DFT results

With r²SCAN+rVV10, we obtain for KAsSe2 (space group Cc, no. 9) a computed band gap of 1.77 eV.
With r2SCAN meta-GGA, we obtain for a (131) slab of Hf2NbC2 (space group C2/c, no. 15) a surface energy of 2.07 J/m².
Calculations on Ni4GaGe (space group Cmcm, no. 63) with r2SCAN meta-GGA yield a density of 8.68 g/cm³, an energy above competing phases of 67 meV/atom, a cohesive energy of 4.46 eV/atom and a states at Fermi level of 0.43 per eV per atom.
Calculations on a (152) slab of ordered Mg0.4Cd0.2Zn0.4Se (space group Imm2, no. 44) with r2SCAN meta-GGA yield a surface energy of 0.45 J/m².
With DFT (PBEsol), we obtain for Sc10In3Te3 (space group P-62m, no. 189) a bulk modulus of 75 GPa.
With the study of a defect (r²SCAN+rVV10, against HSE06's band edges), we obtain for Cl in an interstitial position in Bi4As2S3 (space group P-3m1, no. 164) a defect's formation energy in mid-gap, under the growth that favours it of -0.27 eV and an interstitial's formation energy in mid-gap, from its element of -1.97 eV.
With r²SCAN+rVV10, we obtain for the (20-21) surface of Sc3AlN2 (space group P63/mmc) a surface energy of 1.70 J/m².
With r2SCAN meta-GGA, we obtain for a (21-30) slab of hexagonal diamond silicon a surface energy of 1.40 J/m². In experiments on Si (Fd-3m), the surface energy is 1.23 J/m² ({111} implied).
With RPBE, we obtain for a (001) slab of Y3RhGa3 (space group Cmcm, no. 63) (remark: on the second side of (001), next to Y, at a higher saddle than the lowest, with the bond at 1.21 Å) a transition-state energy for splitting N2 in RPBE of 0.303 eV.
With r2SCAN meta-GGA, we obtain for a (112) slab of PmBi2 (space group Pnma, no. 62) a work function of 3.78 eV.
Calculations on a (201) slab of Mg2Pd5Bi (space group Pbam, no. 55) with the study of a molecule's splitting in DFT (r²SCAN, on a path from the gas that only a learned potential relaxed) (remark: on (201)) yield a barrier to splitting gaseous H2 in r2SCAN of 0 eV.
With r2SCAN meta-GGA, we obtain for the (101) surface of CaPt2Ge2 (space group P4/nmm) a surface energy of 0.94 J/m².
Calculations on La3Cu28TiO48 (space group P1, no. 1) with r²SCAN+U yield a net magnetic moment of 0.01 μB per atom.
Calculations on Sr6Sb3O2 (space group I4/mmm, no. 139) with r²SCAN+rVV10 yield an elongation of the equilibrium shape of 1, a flatness of the equilibrium shape of 1.458, a share of the equilibrium shape on its main form of face of 39 %, a mean surface energy of the equilibrium shape of 0.61 J/m², a formation energy of a 5 nm particle of -1.714 eV per atom and a sphericity of the equilibrium shape of 0.89.
With r²SCAN, against HSE06's band edges, we obtain for an O vacancy in CaY2O4 (space group Fd-3m, no. 227) a O vacancy's donor level below the conduction-band bottom of 1.66 eV and a defect's deepest level, from the nearer band edge of 2.82 eV.
With r2SCAN meta-GGA, we obtain for YB6 (space group Pm-3m) a formation energy of -0.46 eV per atom.
Calculations on ZnSb2Te4 (space group R-3m, no. 166) with r²SCAN+D4 yield a computed band gap of 0.00 eV.
With r2SCAN meta-GGA, we obtain for CaGe(PO4)2 (space group C2/c, no. 15) a formation energy of -2.52 eV per atom.
With r2SCAN meta-GGA, we obtain for SrCu9Sn4 (space group I4/mcm, no. 140) a volume of 16.4 Å³ per atom.
Calculations on the (001) surface of Ag2HgSiTe2Se2 (space group C2) with r²SCAN+rVV10 yield a surface energy of 0.37 J/m².
With r2SCAN meta-GGA, we obtain for Cu2SiSeS2 (space group Imm2, no. 44) a bulk modulus of 82 GPa.
With HSE06+D3, we obtain for PbZnC8O8N12H20Cl4 (space group P-1) a computed least direct gap of 5.29 eV, a computed band gap with spin-orbit coupling of 4.85 eV, a density of 2.35 g/cm³ and an energy above competing phases of 31 meV/atom.
Calculations on Li4F3 (space group P4/mmm) with r2SCAN meta-GGA (remark: the magnetic order is undecided) yield a largest atomic moment of 0.07 μB, a magnetisation of 0.08 T and a size of the spin polarisation at Fermi level of 18 %.
Calculations on orthorhombic dicobalt silicide with DFT (PBEsol) yield a density of 7.88 g/cm³, an energy above competing phases of -21 meV/atom and a states at Fermi level of 0.84 per eV per atom. In experiments on it, the density is 7.28 g/cm³ (273 K).